When Au<sub>2</sub>PtY (space group Cmcm, orthorhombic) is calculated with r2SCAN, the quadrupole coupling size (Au) is 134 MHz and the highest NQR line (Au) is 72.0 MHz.
When AuTh<sub>2</sub>Si<sub>3</sub> (space group P-6m2, hexagonal) is calculated with r2SCAN, the quadrupole coupling size (Au) is 389 MHz and the highest NQR line (Au) is 195 MHz.
When Sr2IrPt3Ga4 (space group P-4m2) is calculated with r2SCAN, the quadrupole coupling size (Ir) is 282 MHz and the highest NQR line (Ir) is 141 MHz.
When MoIr3 (space group P63/mmc) is calculated with r2SCAN, the quadrupole coupling size (Ir) is 75.2 MHz and the highest NQR line (Ir) is 38.4 MHz.
When AlZnAuNb (space group Pmmm, orthorhombic) is calculated with r2SCAN, the quadrupole coupling size (Au) is 391 MHz and the highest NQR line (Au) is 196 MHz.
When TaIrMgO<sub>6</sub> (space group P4<sub>2</sub>nm, tetragonal) is calculated with r2SCAN, the quadrupole coupling size (Ir) is 519 MHz, the highest NQR line (Ir) is 262 MHz and the field gradient's asymmetry (Ta) is 0.40.
When Mg3Ir3CuGa2 (space group P-62m) is calculated with r2SCAN, the quadrupole coupling size (Ir) is 431 MHz and the highest NQR line (Ir) is 221 MHz.
We ran r2SCAN on NbIrPd (space group Cmcm) and found that its quadrupole coupling size (Ir) is 458 MHz, its highest NQR line (Ir) is 229 MHz and its field gradient's asymmetry (Pd) is 0.16.
When PtRhMoNb (space group Pmmm, orthorhombic) is calculated with r2SCAN, the quadrupole coupling size (Mo) is 0.888 MHz, the highest NQR line (Mo) is 0.253 MHz, the field gradient's asymmetry (Rh) is 0.74, the field gradient Vzz (Pt) is -3.72 ×10²¹ V/m² and the field gradient's asymmetry (Pt) is 0.83.
When Bi<sub>2</sub>IrZr<sub>6</sub> (space group P-62m, hexagonal) is calculated with r2SCAN, the quadrupole coupling size (Bi) is 18.6 MHz and the highest NQR line (Bi) is 3.10 MHz.
When AuPd<sub>3</sub>Ta (space group C2/m, monoclinic) is calculated with r2SCAN, the quadrupole coupling size (Au) is 111 MHz and the highest NQR line (Au) is 60.9 MHz.
We ran r2SCAN on HgPdGd (space group P-62m, hexagonal) and found that its quadrupole coupling size (Hg) is 63.9 MHz and its highest NQR line (Hg) is 32.9 MHz.
When Zn<sub>8</sub>Ir<sub>4</sub>Ca (space group I4/mmm, tetragonal) is calculated with r2SCAN, the quadrupole coupling size (Ir) is 617 MHz and the highest NQR line (Ir) is 309 MHz.
When OsCs<sub>2</sub>Cl<sub>4</sub>F<sub>2</sub> (space group I4/mmm, tetragonal) is calculated with r2SCAN+rVV10, the quadrupole coupling size (Os) is 554 MHz and the highest NQR line (Os) is 277 MHz.
We ran r2SCAN+rVV10 on IrSr<sub>2</sub>SbN (space group P4/mmm, tetragonal) and found that its quadrupole coupling size (Ir) is 1203 MHz and its highest NQR line (Ir) is 602 MHz.
When AuCoSe<sub>2</sub> (space group P6<sub>3</sub>/mmc, hexagonal) is calculated with r2SCAN, the quadrupole coupling size (Au) is 541 MHz and the highest NQR line (Au) is 270 MHz.
We ran r2SCAN on MnHgCu<sub>2</sub>Se<sub>4</sub> (space group I-42m, tetragonal) and found that its quadrupole coupling size (Hg) is 2.31 MHz and its highest NQR line (Hg) is 1.15 MHz.
We ran r2SCAN on AuAg<sub>2</sub>Sr<sub>3</sub>Ba<sub>3</sub> (space group P-62m, hexagonal) and found that its quadrupole coupling size (Au) is 39.1 MHz and its highest NQR line (Au) is 19.6 MHz.
When Au<sub>3</sub>PtPdBa (space group P-6m2, hexagonal) is calculated with r2SCAN, the quadrupole coupling size (Au) is 377 MHz and the highest NQR line (Au) is 197 MHz.
We ran r2SCAN on Au2 Ba1 Sn1 Zn1 (space group I-4m2, No. 119) and found that its quadrupole coupling size (Au) is 265 MHz and its highest NQR line (Au) is 133 MHz.
When OsBiSr<sub>2</sub>O<sub>6</sub> (space group C2/m, monoclinic) is calculated with r2SCAN, the quadrupole coupling size (Bi) is 13.5 MHz, the highest NQR line (Bi) is 2.16 MHz, the field gradient Vzz (Os) is -2.28 ×10²¹ V/m², the field gradient's asymmetry (Os) is 0.20, the quadrupole coupling size (Os) is 47.5 MHz and the highest NQR line (Os) is 23.9 MHz.
When FeBaRbH<sub>6</sub> (space group F-43m, cubic) is calculated with r2SCAN, the quadrupole coupling size (H) is 0.059 MHz and the highest NQR line (H) is 0.045 MHz.
We ran r2SCAN on In<sub>6</sub>Au<sub>3</sub>Ba<sub>2</sub> (space group P-62m, hexagonal) and found that its quadrupole coupling size (Au) is 107 MHz and its highest NQR line (Au) is 59.9 MHz.
When AuNiS<sub>2</sub> (space group P6<sub>3</sub>/mmc, hexagonal) is calculated with r2SCAN, the quadrupole coupling size (Au) is 596 MHz and the highest NQR line (Au) is 298 MHz.